With r2SCAN, we obtain for Ir2Mo5VZr4 in Amm2 (+2.4% [100]/[001] shear strain) a mean distance to the nearest neighbour of 2.713 Å, a shortest distance from Zr to its first shell of neighbours of 2.979 Å and a longest distance from Zr to its first shell of neighbours of 3.462 Å.
Calculations on Ca2OSe in P4/nmm with SevenNet-l3i5 (machine-learned potential) yield a volume of 21 Å³/atom.
Calculations on CoFe2 in I4/mmm with r2SCAN yield a volume of 12 Å³/atom.
Calculations on TiMn2Te6 in C2/m with TM yield a density of states within about 0.2 eV of the Fermi level of 0.487 states/eV per atom, a spin polarisation near the Fermi level of -32.75 % and a largest spin moment on one atom of 2.831 μB.
Calculations on CaNi4Sb2 in R-3m with r2SCAN yield a density of states within about 0.2 eV of the Fermi level of 0.561 states/eV per atom.
With PBEsol, we obtain for Cu11Ir in P-62m a volume of 12 Å³/atom.
With HSE06, we obtain for As7B3Ga4 in R3m (biaxially strained by +2% in the (0001) plane, cell otherwise fixed) a calculated smallest direct gap of 0.864 eV, an energy relative to the unstrained cell of 9.825 meV/atom and a mean in-plane stress, positive in tension of 4.030 GPa.
Calculations on BaOsF6 in R-3m (at 5 GPa) with SevenNet-l3i5 (machine-learned potential) yield a volume of 14 Å³/atom.
With rVV10, we obtain for C28H12F4N4O2S2 in P-1 a calculated band gap of 0.2 eV.
Calculations on AuLuSi in P-6m2 (+2.25% [0001] uniaxial strain, lateral dimensions fixed) with vdW-DF-cx yield a density of states within about 0.2 eV of the Fermi level of 0.319 states/eV per atom.
Calculations on Sr2LuSbO6 in C2/m with PBEsol yield a shear modulus (Hill average) of 72.12 GPa, a Young's modulus (Hill average) of 186.1 GPa, a Poisson's ratio (Hill average) of 0.290, a longitudinal speed of sound in a polycrystal of 5.958 km/s and a transverse speed of sound in a polycrystal of 3.238 km/s.
Calculations on BaGa2O7P2 in R32 (using the BaGa2B2O7 cell parameters) with HSE06 (remark: doubtful: a control may not isolate what it is meant to, or may not be quite as described) yield a calculated band gap of 5.3 eV.